First-principles data

crystal	symmetry	system	theory	atomic volume [Å^3/atom]
AuF3	P-1	no spin	r2SCAN+rVV10	13.7